First-principles data

formula & system & method & remark & defect–wall interaction energy, with attraction counted as positive [eV] & magnitude of ΔE between the domains on either side of the wall [eV] \\
\hline
V_O at the 180° (010) DW in polar o-phase HfO$_2$ (Pca2_1) & with the tetragonal pattern reversed and the polar layers in register, which is locally Pbca, at +1% biaxial strain across the polar axis, charge +2, defect at (0.25, 0.75, 0.25) of the non-polar parent's cell, 3-fold O site, one defect per 53 Å² of wall & r²SCAN+rVV10 & not checked against measurements; uncorrected for its images' field, which can attract the wall & -0.002 & 0.000 \\
Y substituting for Ti at the head-to-tail 90° (101) domain wall in tetragonal PbTiO$_3$ & charge state -1, defect at fractional coordinates (0.5, 0.5, 0.5) of the nonpolar parent cell, one defect per 89 Å² of domain wall & LDA on r²SCAN+rVV10 geometries & not checked against measurements; the periodic cell distorts the wall's potential step; uncorrected for its images' field, which can attract the wall & 0.156 & 0.004 \\
Fe_Zn at the 180° domain wall parallel to (21$\bar{3}$0) in hexagonal wurtzite ZnO & IDB* structure, kink-kink separation 2.5 cells, kink-mediated wall motion using the existing kinks, defect charge state q = +1, areal density 1/(89 Å²) on the wall & LDA on r²SCAN+rVV10 geometries & not checked against measurements; uncorrected for its images' field, which can attract the wall & 0.080 & 0.000 \\